DFT results

According to r2SCAN meta-GGA, an In atom (bonded to 6 O; 3.68 Å from the defect) at interstitial H (charge -1; as H on metal; nearest metals Zn at 1.6 Å, Zn at 1.8 Å, Zn at 2.5 Å, In at 2.9 Å and Zn at 3.3 Å) in amorphous In-Zn oxide (In:Zn = 1:2) (remark: such values missed their lab check, which had only other elements; a learned potential made the glass; usually not the lowest form at this charge) has a QCC C_Q for In-115 of -146 MHz and an electric field gradient asymmetry parameter of 0.34. According to r2SCAN meta-GGA, an In atom (bonded to 5 O; to 6 O without the defect; 2.66 Å from the defect) at an O vacancy with one H 2.1 Å away (charge -1; as H on metal; the missing O was bonded to 2 In and 2 Zn; the metals nearest to the vacant site are In at 1.4 Å, Zn at 2.2 Å, Zn at 2.6 Å, Zn at 2.7 Å and In at 2.7 Å) in amorphous In-Ga-Zn-O (In:Ga:Zn = 5:1:6) (remark: such values missed their lab check, which had only other elements; a learned potential made the glass; the structure isn't a minimum in HSE06; it may ionize in a larger cell; metals trap two of the electrons, and in HSE06 such forms are almost never as stable as charge +1; the sign means little, as η is near 1) has a QCC C_Q for In-115 of -212 MHz and an electric field gradient asymmetry parameter of 0.93. According to LAK on r2SCAN geometries, an In atom (bonded to 5 O; 3.65 Å from the defect) at an O vacancy (charge +2; the missing O was bonded to 2 In and 2 Ga; nearest metals Ga at 2.1 Å, In at 2.3 Å, Ga at 2.4 Å, In at 2.7 Å and Ga at 3.3 Å) in amorphous In-Ga-Zn-O (In:Ga:Zn = 2:3:1) (remark: such values missed their lab check, which had only other elements; a learned potential made the glass) has a QCC C_Q for In-115 of 259 MHz. At the r2SCAN meta-GGA level, an In atom (bonded to 5 O; 3.16 Å from the defect) at interstitial H (charge -1; as H on metal; nearest metals Ga at 1.6 Å, Ga at 1.8 Å, Ga at 2.9 Å, Ga at 3.1 Å and In at 3.2 Å) in amorphous indium gallium oxide with an atomic In:Ga ratio of 1:2 (remark: such values missed their lab check, which had only other elements; a learned potential made the glass; usually not the lowest form at this charge; includes a lasting rearrangement of the glass) shows a QCC C_Q for In-115 of -226 MHz and an electric field gradient asymmetry parameter of 0.69. At the r2SCAN meta-GGA level, an In atom (bonded to 6 O; 3.10 Å from the defect) at interstitial H (charge -1; as H on metal; nearest metals In at 1.8 Å, Zn at 2.5 Å, Ga at 2.9 Å, In at 3.1 Å and Ga at 3.1 Å) in melt-quenched amorphous InGaZnO4 (quench rate 3 K/ps) (remark: such values missed their lab check, which had only other elements; a learned potential made the glass; usually not the lowest form at this charge; includes a lasting rearrangement of the glass) shows a QCC C_Q for In-115 of -256 MHz and an electric field gradient asymmetry parameter of 0.81. At the r2SCAN meta-GGA level, an In atom (bonded to 5 O; 3.85 Å from the defect) at interstitial H (charge -1; as H on metal; nearest metals Zn at 1.8 Å, In at 1.8 Å, In at 2.7 Å, Zn at 3.3 Å and Zn at 3.3 Å) in amorphous In-Ga-Zn-O (In:Ga:Zn = 3:2:1) (remark: such values missed their lab check, which had only other elements; a learned potential made the glass; usually not the lowest form at this charge) shows a QCC C_Q for In-115 of 238 MHz and an electric field gradient asymmetry parameter of 0.64. According to LAK on r2SCAN geometries, an In atom (bonded to 6 O; 3.71 Å from the defect) at an O vacancy (charge +2; the missing O was bonded to 4 In; nearest metals In at 2.2 Å, In at 2.6 Å, In at 2.7 Å, In at 2.8 Å and In at 3.6 Å) in am-In2O3 (remark: such values missed their lab check, which had only other elements; a learned potential made the glass; includes a lasting rearrangement of the glass) has a QCC C_Q for In-115 of 273 MHz. According to r2SCAN meta-GGA, an In atom (bonded to 6 O at 2.12 to 2.59 Å) in amorphous In-Zn oxide (In:Zn = 5:1) (defect-free, quenched sample 5) (remark: such values missed their lab check, which had only other elements; a learned potential made the glass) has a QCC C_Q for In-115 of 150 MHz and an electric field gradient asymmetry parameter of 0.81. According to HSE06 on r2SCAN geometries, an In atom (bonded to 5 O at 2.12 to 2.22 Å) (the higher in coupling of 2 such) in amorphous In-Ga oxide (In:Ga = 3:1) (defect-free, quenched sample 8) (remark: such values missed their lab check, which had only other elements; a learned potential made the glass) has a QCC C_Q for In-115 of -138 MHz. According to r2SCAN meta-GGA, an In atom (bonded to 5 O at 2.07 to 2.20 Å) in amorphous indium zinc oxide with an atomic In:Zn ratio of 2:1 (sample 4, generated by quenching, no defect introduced) (remark: such values missed their lab check, which had only other elements; a learned potential made the glass) has a QCC C_Q for In-115 of 188 MHz and an electric field gradient asymmetry parameter of 0.89. At the HSE06 on r2SCAN geometries level, an In atom (bonded to 5 O at 2.07 to 2.29 Å) in amorphous In-Ga-Zn oxide (In:Ga:Zn = 3:1:1) (defect-free, quenched sample 8) (remark: such values missed their lab check, which had only other elements; a learned potential made the glass) shows a QCC C_Q for In-115 of -188 MHz. According to r2SCAN meta-GGA, an In atom (with a share of the trapped electrons; neighbours O at 2.12, 2.32, 2.41, 2.41, 2.53 and 2.64 Å; nearest metal In at 2.87 Å; 2.83 Å from the defect) at interstitial H (charge -1; as a hydroxyl; nearest metals In at 2.5 Å, In at 2.5 Å, Zn at 2.5 Å, In at 2.8 Å and In at 3.0 Å) in amorphous In-Ga-Zn oxide (In:Ga:Zn = 4:1:1) (remark: such values missed their lab check, which had only other elements; a learned potential made the glass; metals trap two of the electrons, and in HSE06 such forms are almost never as stable as charge +1; includes a lasting rearrangement of the glass) has a QCC C_Q for In-115 of -353 MHz and an electric field gradient asymmetry parameter of 0.23.